Compound, Symmetry, Method, Result
lanthanum calcium borate (CaLa2B10O19), #5, r2SCAN + spin-orbit coupling, valence spin splitting 1 meV; conduction spin splitting 10 meV
Cs5S3, #87, r2SCAN+rVV10 shifted to the HSE06 gap, calculated onset above band gap 0.57 eV; onset of direct absorption at 10 per μm 4.25 eV; direct absorption at 589 nm 0.00 per μm; efficiency of an ideal solar cell 0.5 μm thick by direct absorption 4.7 %
Ca2ZnFeO6, #148, r2SCAN+U, magnetisation 0.22 T; spin polarisation at Fermi level 96 %
Ni3Bi2, Ibam, r2SCAN, unscreened plasma energy of free electrons 3.06 eV; least unscreened plasma energy over polarisations 2.05 eV; lowest plasmon 15.58 eV; plasmonic quality −ε1/ε2 at 633 nm 0.08; sunlight absorbed by an opaque piece 46 %; daylight through a 10 nm film 32 %